Calculated properties

crystal; symmetry; system; functional; result
Cd3Zn2Se2Te3; Imm2; (010) surface, 8.7 Å film; DFT-HSE06; VBM depth below vacuum 5.68 eV
Mg1 O8 Zn7; R3m, rhombohedral; Co atom occupying a Zn lattice site (site 4 of 7), site fraction 1/21; DFT-r2SCAN; substitution energy E_sub 1.13 eV
Au1 In2 Sc3 (101) surface; P4/mmm, tetragonal; t_film = 12.7 Å; DFT-r2SCAN; E_vac − E_F 3.69 eV
As2 Te2 Ti1 Zr1 (100) surface; Imm2, orthorhombic; t_film = 7.2 Å; DFT-PBEsol; specific surface energy 1.22 J m⁻²